Simulation summary

| formula | space group | system | method | remark | result |
|---|---|---|---|---|---|
| HfS2 (P-3m1) with P on 5.56% of the S sites (1.7×10²¹ cm⁻³) | - | bulk layered crystal, periodic array of neutral dopants, at the undoped r2SCAN+rVV10 lattice, no spin-orbit coupling | r²SCAN on r²SCAN+rVV10 geometries | not checked against measurements; its carriers are neither clearly free nor bound; the valence band edge is ill-defined | mean energy of the majority-spin P p level in the valence band (above the valence band edge) -0.24 eV; bottom of the majority-spin P p level in the valence band (above the valence band edge) -0.68 eV; top of the majority-spin P p level in the valence band (above the valence band edge) 0.20 eV; filling of the majority-spin P p level in the valence band 93 %; share on P of the majority-spin P p level in the valence band 28 % |
| amorphous HfO2 with 6.7 OH per nm² | - | C atom (bonded to 3 H and N; one of 8 alike) of intact adsorbed Hf(NMe2)4, coverage 0.84 per nm² | HSE06 ΔSCF on r²SCAN+rVV10 geometries | not checked against measurements; one small patch, and a learned potential made the glass; at best metastable, as a reacted form is lower; a bond of the surface opens | C 1s core-level shift (CLS) vs. C bonded to 3 H and N in gas-phase TDMAH, averaged over 8 such atoms -0.58 eV |
| Pca2₁ HfO2 with 6.25% Na on cation sites, compensated by vacancies on 4.69% of O sites | - | cell and ions relaxed to zero stress, single Hf30Na2O61 SQS cell, single-domain state, 1 along the long axis, 3 along P measured from the fluorite phase | DFT (LDA) | not checked against measurements; the polar phase is strongly distorted; functionals disagree widely | piezoelectric strain constant d33 1.2 pm/V; effective d33,f of a film clamped by its substrate, along c 2.09 pm/V |
| amorphous GaZnO_x (Ga/Zn = 1/5) | - | H atom (neighbours Ga at 1.62 Å (which has 3 O), Zn at 1.81 Å (3 O); nearest O at 2.71 and 2.75 Å) at an O vacancy holding two H (charge 0; as two H on metals; the missing O was bonded to 2 Ga and 1 Zn; nearest metals Ga at 1.8 Å, Zn at 2.0 Å, Ga at 2.8 Å, Zn at 3.2 Å and Zn at 3.3 Å) | DFT-r2SCAN | such values missed their lab check, which had only other elements; a learned potential made the glass; includes a lasting rearrangement of the glass | ²H quadrupole coupling C_Q (eQV_zz/h) 0.064 MHz; η (EFG) 0.38 |
| hydrolytic cleavage of the aluminum–nitrogen bond of the AlN model compound Al(OH)F(H2O)-NHAl(OH)2(H2O) by H3O⁺ in aqueous acid | - | extra explicit H2O: 3, etchant: 1 mol/L, reaction type: hydrolysis | LC-ωPBE-D3(BJ)/SMD//B3LYP-D4 | this method missed its lab check; includes the metal's uptake of water; the metal may hold too few waters; forms with a further bridge, which can be much lower, were left out | free energy of the pre-reaction complex with respect to the isolated reactants at 25 °C -36.1 kJ/mol; Gibbs free energy of the TS relative to separated reactants, Al-N cleavage with H transfer, at 25 °C 38.5 kJ/mol; ΔG of the product complex vs. separated reactants (25 °C) -89.2 kJ/mol |
| ZnO | - | complex of silver substituting for zinc and tin substituting for zinc, charge +2, spin 1/2, about C1 symmetry, nucleus: Zn with 4 O at 1.94 to 2.00 Å, 3.05 Å from the atom with the most spin | PBEsol on HSE06 geometries | - | net unpaired spin inside the atomic Voronoi polyhedron 0.017 electrons |
| single Cr adatom at a square-microfacet (A-type) step on the Cu(111) surface | - | - | DFT-PBEsol | the same calculation in r2SCAN+rVV10 missed its lab check on barriers | upper-terrace diffusion barrier (hopping) 0.040 eV; step-edge diffusion barrier (hopping along the step's foot) 0.237 eV; step-edge crossing barrier for a downward hop, referenced to the adatom at the upper edge 0.641 eV; step-edge (Ehrlich–Schwoebel) barrier for interlayer hopping, descent saddle minus terrace saddle 0.634 eV; Eex for descent of the step (from the upper edge) 0.469 eV; ΔEES for the exchange mechanism, ETS(descent) − ETS(terrace) 0.462 eV |
| H2SO4-assisted hydrolysis of the Si–N bond in the silicon nitride cluster model Si(NH2)3-N(SiH3)2 in aqueous solution | - | with 3 extra water molecules treated explicitly, 1 mol L⁻¹ preassembled etchant, via an associative pathway | r²SCAN-D4/SMD//B3LYP-D4 | this method missed its lab check | ΔG(isolated reactants → Si–N cleavage TS4) at 25 °C -42.8 kJ/mol |
| initially pristine α-Al2O3(1-102) with HBr adsorbed at 6.6 nm⁻² | - | cell area 1.22 nm² | r²SCAN+rVV10 | a rebuilt layer, which a real surface needn't reach | initial mean Bader charge on lifted surface Al with 2 bonds to added Br 2.58 e; final mean Bader charge on lifted surface Al with 2 bonds to added Br 2.49 e; mean intact Al–O back-bond length prior to modification for a raised surface Al atom that binds 2 added Br 1.800 angstrom; Al–O bond length following modification, averaged over the intact back bonds of raised surface Al bonded to 2 added Br 1.789 angstrom |
| amorphous InGaO_x (In/Ga = 1/1) | - | O atom (neighbours Ga at 1.90 Å (which has 4 O), Ga at 1.93 Å (4 O), Ga at 1.98 Å (5 O); 2.38 Å from the defect) at an O vacancy (charge 0; the missing O was bonded to 3 Ga; nearest metals Ga at 1.5 Å, Ga at 1.6 Å, Ga at 2.4 Å, In at 3.4 Å and Ga at 3.4 Å) | r²SCAN ΔSCF | not checked against measurements; a learned potential made the glass | O 1s binding energy relative to the average for oxygen in the defect-free film 0.68 eV |
| individual Ga atom on an uncovered InP(110) substrate | - | - | transition-state theory on HSE06//r²SCAN+rVV10 with r²SCAN+rVV10's prefactor | the same calculation in r2SCAN+rVV10 missed its lab check on barriers | site-to-site jump frequency per path along the second-easiest direction at 25 °C 6.1e+06 s⁻¹; site-to-site jump frequency per path along the second-easiest direction at 100 °C 7.7e+07 s⁻¹; site-to-site jump frequency per path along the second-easiest direction at 250 °C 1.4e+09 s⁻¹; site-to-site jump frequency per path along the second-easiest direction at 400 °C 6.9e+09 s⁻¹ |
| amorphous GaZnO_x (Ga/Zn = 1/2) | - | O atom (of a hydroxyl; neighbours Ga at 1.88 Å (which has 4 O), Zn at 1.98 Å (4 O); H at 1.037 Å; 1.04 Å from the defect) at interstitial H (charge +1; as a hydroxyl; nearest metals Ga at 2.3 Å, Zn at 2.4 Å, Ga at 2.4 Å, Ga at 2.6 Å and Zn at 2.7 Å) | HSE06 ΔSCF on r²SCAN geometries | a learned potential made the glass; without the cell's charged background, about 0.2 eV higher per unit of positive charge | O 1s binding energy relative to the average for oxygen in the defect-free film 1.29 eV |
| self-trapped holes (a peroxide at charge +2) in amorphous In-Ga-Zn oxide (In:Ga:Zn = 2:3:1) | - | Fermi level at the conduction band minimum, against the perfect film | DD-PBE0 | a learned potential made the glass; not checked against measurements, and a related check on crystals missed | site-to-site standard deviation of the formation energy with EF at the valence band maximum, q = +2 0.50 eV |
| amorphous In2O3 | - | O atom (bonded to 4 In; 2.80 Å from the defect) at an O vacancy (charge +2; the missing O was bonded to 3 In; nearest metals In at 2.0 Å, In at 2.1 Å, In at 2.2 Å, In at 3.4 Å and In at 3.6 Å) | HSE06 on r²SCAN geometries | such values missed their lab check; a learned potential made the glass | nuclear quadrupole coupling constant C_Q of ¹⁷O 1.04 MHz |
| zinc-blende ZnS | No. 216 | interstitial silver atom | DD-RSH-CAM | - | nearest-neighbour Ag–S distance, charge state +1 2.43 angstrom; nearest-neighbour Ag–S distance, charge state -1 2.36 angstrom |
| ZrSiO4 | No. 141 | complex of an oxygen-site vacancy and a silicon-site vacancy, charge -1, spin 1/2, about C1 symmetry, nucleus: Zr with 8 O at 2.07 to 2.28 Å, 2.07 Å from the atom with the most spin | PBEsol on HSE06 geometries | this charge is never the stable one; the isotropic part lacks core polarization | ⁹¹Zr anisotropic hyperfine coupling constant b (A∥ = a + 2b) -3.18 MHz |